DFT results

hybrid DFT (HSE06) gives tetragonal MoCaO3 (I4/mcm, #140) an electronic DOS in a window of about ±0.4 eV centered on the Fermi energy of 0.326 states/eV per atom.

DFT (r2SCAN) predicts that tetragonal Ru4MnGe3 (I4/mmm, #139) has an electronic DOS in a window of about ±0.4 eV centered on the Fermi energy of 0.441 states/eV per atom, a Hill shear modulus of 70.16 GPa, an aggregate Young's modulus Y (VRH) of 190.9 GPa, a maximum local spin moment of 3.612 μB, a Voigt-Reuss-Hill Poisson ratio ν_VRH of 0.361 and a longitudinal wave velocity of the polycrystalline aggregate of 5.558 km/s.